Al7Cr3Te14 (space group P-3), species: Te, start: crystal / r2SCAN+rVV10 (remark: the crystal is unstable) / mean energy to give off all its Te as a solid 0.66 eV per Te atom